A neutral vacancy on the silicon sublattice in cubic Fe13 Si3 [Pm-3m] (32-atom supercell) was studied in LDA, where its density of states N(E) averaged over approximately EF ± 0.4 eV equals 1.111 states/eV per atom, its spin polarisation near the Fermi level equals 10.76 %, its net spin magnetization integrated over the cell equals 46.83 μ_B and its largest on-site spin moment equals 2.243 μ_B.
Within r²SCAN+SOC, a neutral vacancy on the tellurium sublattice in trigonal Ir1 Pd2 Te6 [P-31m] (27-atom supercell) is found to have a density of states N(E) averaged over approximately EF ± 0.4 eV of 0.424 states/eV per atom.
A chlorine substitutional on selenium in tetragonal uranium oxide selenide [P4/nmm] (Cl doping level: 25%) was studied in GGA-PBEsol (remark: doubtful), where its density of states N(E) averaged over approximately EF ± 0.4 eV equals 1.755 states/eV per atom and its spin polarisation near the Fermi level equals 93.87 %.
A neutral phosphorus antisite on the palladium site in tetragonal Ba1 P2 Pd4 Sn1 [P4/mmm] (32-atom supercell) was studied in HSE, where its density of states N(E) averaged over approximately EF ± 0.4 eV equals 0.395 states/eV per atom.
A gallium substitutional on silicon (6-fold site) in trigonal C2 Mo1 Si1 Ti2 [P3m1] (1 out of 8) was studied in r²SCAN+SOC, where its density of states N(E) averaged over approximately EF ± 0.4 eV equals 0.380 states/eV per atom.
Within r²SCAN, a neutral Mg vacancy in MgPd2Zn [I4/mmm] (32-atom cell) is found to have a density of states N(E) averaged over approximately EF ± 0.4 eV of 0.238 states/eV per atom.
A neutral La vacancy in La2ZnGe [Fm-3m] (32-atom cell) was studied in r²SCAN+D3(BJ) (remark: doubtful: the average over energy may be far from the value at the Fermi level itself, and can even change the other way), where its density of states N(E) averaged over approximately EF ± 0.4 eV equals 0.657 states/eV per atom.
tetragonal Ag1 Au1 Ir2 Ti8 [I4/mmm] was studied in r²SCAN, where its density of states N(E) averaged over approximately EF ± 0.4 eV equals 0.521 states/eV per atom and its formation energy referenced to the P4/mmm phases of Ti4IrAu and Ti4IrAg equals -3.819 meV/atom.
Within r²SCAN, a zirconium substitutional on hafnium (next to 3 Se and 3 Te) in trigonal Hf2 Se4 Sn1 Te2 [P3m1] (1 out of 8) is found to have a density of states N(E) averaged over approximately EF ± 0.4 eV of 0.171 states/eV per atom.
Within SOGGA, tetragonal Co1 Rh1 Zr4 [I422] is found to have a density of states N(E) averaged over approximately EF ± 0.4 eV of 1.220 states/eV per atom.
A platinum substitutional on copper in orthorhombic Au6 Cu1 V1 [Pmmm] (1 out of 4) was studied in HSE12, where its density of states N(E) averaged over approximately EF ± 0.4 eV equals 0.294 states/eV per atom, its net spin magnetization integrated over the cell equals 0.000 μ_B and its largest on-site spin moment equals 2.643 μ_B.
Within GGA-PBEsol, Si substituting for Ge (site 1 of 3) in La2Cu3MnGe4 [C222] (1 in 12) is found to have a density of states N(E) averaged over approximately EF ± 0.4 eV of 0.435 states/eV per atom, a spin polarisation near the Fermi level of -12.29 %, a net spin magnetization integrated over the cell of 11.16 μ_B and a largest on-site spin moment of 3.337 μ_B.